formula & system & functional & remark & thermodynamic energy threshold E_thr at 0 K [eV] \\
\hline
the gas-phase dissociative ionization e⁻ + AlMe(NEtMe) → AlMe + NEtMe⁺ (rearranged) + 2 e⁻ & - & PBE0-D3(BJ)//ωB97X-D3(BJ) & not checked against measurements & 7.65 \\
gas-phase dissociative electron attachment e⁻ + Y(EtCp)2 → Y(EtCp) + EtCp⁻ & - & PBE0-D3(BJ)//ωB97X-D3(BJ) & not checked against measurements; a ground state's spin is unsure & 2.60 \\
the gas-phase dissociative electron attachment e⁻ + SnO(OH)2 → SnO(OH) + OH⁻ & - & CCSD(T)//ωB97X-D3(BJ) & not checked against measurements & 1.36 \\
gas-phase ion-pair formation e⁻ + SeH(OiPr) → SeH⁻ + OiPr⁺ (rearranged) + e⁻ & - & CCSD(T)//ωB97X-D3(BJ) & not checked against measurements & 5.81 \\
gas-phase dissociative electron attachment e⁻ + Ta(SiMe3)F4 → Ta(SiMe3)F3 + F⁻ & - & r2SCAN-D4//ωB97X-D3(BJ) & not checked against measurements & 2.92 \\
gas-phase dissociative ionization e⁻ + Zr(iPr)Cl3 → ZrCl3 + iPr⁺ + 2 e⁻ & - & ωB97M-V//ωB97X-D3(BJ) & not checked against measurements & 9.89 \\
gas-phase dissociative electron attachment e⁻ + InMe(iBu) → In(iBu)⁻ + CH3 & - & CCSD(T)//ωB97X-D3(BJ) & not checked against measurements & 0.85 \\
gas-phase ZnCl⁺ production via e⁻ + Zn(GeH3)Cl → ZnCl⁺ + GeH3 + 2e⁻ & - & PBE0-D3(BJ)//ωB97X-D3(BJ) & not checked against measurements & 11.89 \\
the gas-phase ion-pair formation e⁻ + HfCp2Me2 → HfCpMe2⁺ + Cp⁻ + e⁻ & - & ωB97M-V//ωB97X-D3(BJ) & not checked against measurements & 8.68 \\
Br-atom loss on electron ionization of gaseous SiF2ClBr (products: SiF2Cl⁺ + Br + 2 e⁻) & - & B2GP-PLYP-D3(BJ)//ωB97X-D3(BJ) & not checked against measurements & 12.62 \\
S⁻ + WO2⁺ ion-pair channel of gas-phase WO2S under electron impact & - & r2SCAN-D4//ωB97X-D3(BJ) & not checked against measurements & 11.20 \\
I⁺ + Hf + 2e⁻ channel in the electron ionization of gas-phase HfI & - & CCSD(T)//ωB97X-D3(BJ) & not checked against measurements; includes a large, rough spin-orbit shift; an atom's spin-orbit lowering may be too small & 13.71 \\
the gas-phase dissociative ionization e⁻ + Fe(C4H6)(CO)3 → Fe(C4H6)(CO)2⁺ + CO + 2 e⁻ & ligand: butadiene & ωB97M-V//ωB97X-D3(BJ) & not checked against measurements; far from the other functionals; the double hybrid and the other functionals disagree; a ground state's spin is unsure & 8.22 \\
the gas-phase dissociative electron attachment e⁻ + phenol → Ph⁻ + OH & - & B2GP-PLYP-D3(BJ)//ωB97X-D3(BJ) & not checked against measurements & 3.65 \\
the gas-phase dissociative ionization e⁻ + YCl3(NH3) → YCl3 + NH3⁺ + 2 e⁻ & - & CCSD(T)//ωB97X-D3(BJ) & not checked against measurements & 11.63 \\
Br-loss channel forming HfCl3⁻ in DEA to gaseous HfCl3Br & - & B2GP-PLYP-D3(BJ)//ωB97X-D3(BJ) & not checked against measurements & 3.28 \\
gas-phase electron-impact dissociative ionization Si(NCO)4 + e⁻ → NCO⁺ + Si(NCO)3 + 2e⁻ & - & r2SCAN-D4//ωB97X-D3(BJ) & not checked against measurements & 16.80 \\
O-loss channel forming IrF2⁻ in DEA to gaseous IrOF2 & - & ωB97M-V//ωB97X-D3(BJ) & not checked against measurements & 1.35 \\
the gas-phase dissociative electron attachment e⁻ + RuF3Cl → RuF2Cl⁻ + F & - & ωB97M-V//ωB97X-D3(BJ) & not checked against measurements; a ground state's spin is unsure & -0.22 \\
the gas-phase ion-pair formation e⁻ + Ti(OtBu) → Ti⁺ + OtBu⁻ + e⁻ & - & PBE0-D3(BJ)//ωB97X-D3(BJ) & not checked against measurements; a ground state's spin is unsure & 8.81 \\
gas-phase dissociative electron attachment e⁻ + MoO(OMe) → Mo(OMe) + O⁻ & - & B2GP-PLYP-D3(BJ)//ωB97X-D3(BJ) & not checked against measurements & 5.58 \\
gas-phase ion-pair formation e⁻ + RhCp(CO)(CNMe) → RhCp(CO)⁺ + CNMe⁻ (as loosely held pieces) + e⁻ & CNMe: methyl isocyanide & r2SCAN-D4//ωB97X-D3(BJ) & not checked against measurements & 9.50 \\
gas-phase dissociative ionization e⁻ + CoCl(tmeda) → Co(tmeda) + Cl⁺ + 2 e⁻ & tmeda: tetramethylethylenediamine & PBE0-D3(BJ)//ωB97X-D3(BJ) & not checked against measurements; a ground state's spin is unsure & 18.02 \\
gas-phase dissociative electron attachment e⁻ + MoCp2Cl2 → MoCp2Cl + Cl⁻ & - & B2GP-PLYP-D3(BJ)//ωB97X-D3(BJ) & not checked against measurements & -0.44 \\